Computed values

| Crystal | Space group | Method | Result |
|---|---|---|---|
| C₉H₉ClO₃ | P2₁, #4 | r2SCAN+rVV10 | effective mass of electrons along the crystallographic b axis 4.2 m_0; mn* at 10° to the bc-plane normal 23 m_0; effective mass mn* for electrons 10° away from the c axis 43 m_0 |
| NpNiSn | Pnma, #62 | r2SCAN | size of the spin moment per neptunium atom with spin-orbit interaction included 3.48 μB |
| NaIn5S8 | F-43m | r2SCAN | E_f -0.84 eV/atom |
| Zr₂V₃Mo | R3̄m, #166 | r2SCAN | V NQCC (absolute value) 2.96 MHz; position of the highest-frequency peak in the vanadium NQR spectrum 0.626 MHz; electric field gradient (EFG) Vzz at molybdenum nuclei 13.2 ×10²¹ V/m²; ηQ(Mo) 0.01; Mo NQCC (absolute value) 7.02 MHz; position of the highest-frequency peak in the molybdenum NQR spectrum 2.10 MHz |